Calculated properties

Calculations on an O atom (bonded to 1 Ga and 2 Zn; 2.67 Å from the defect) at an O vacancy (charge 0; the missing O was bonded to 1 In and 3 Zn; nearest metals Zn at 1.8 Å, In at 1.9 Å, Zn at 2.3 Å and Zn at 2.7 Å) in low-density amorphous InGaZnO4 (5.24 g/cm³) with LAK on r²SCAN geometries (remark: such values missed their lab check; a learned potential made the glass) yield a quadrupole coupling C_Q of ¹⁷O of 4.89 MHz.